Simulation summary

1. Li$_{12}$Ge$_{2}$S$_{5}$ in R$\bar{3}$m, no. 166: HSE06 with spin-orbit coupling HSE06 band gap including spin-orbit coupling 1.32 eV, HSE06 spin splitting at the valence band maximum 0.000 meV, linear spin-splitting coefficient at the valence band maximum (HSE06) 0.00 eV Å, Rashba-like share of the spin pattern at the top of the valence band (HSE06 hybrid functional) 0.00 %, HSE06 spin splitting at the conduction band minimum 0.000 meV, HSE06 linear spin-splitting constant α$_{CBM}$ 0.00 eV Å
2. ordered WGe$_{1.5}$Si$_{0.5}$ in P$\bar{4}$m2, no. 115: DFT-r2SCAN mean atomic volume 15.4 Å^3/atom
3. LiCaBiMoO$_{6}$ in Pna2$_{1}$, no. 33: HSEsol calculated min. direct gap 4.23 eV, calculated band gap in the presence of spin-orbit coupling 4.03 eV, crystal density 5.00 g/cc, energy above the convex hull of competing phases 29 meV atom⁻¹
4. Al$_{3}$TaO$_{7}$ in P$\bar{1}$, no. 2: DFT-r2SCAN net magnetic moment μ 0.00 Bohr magnetons per atom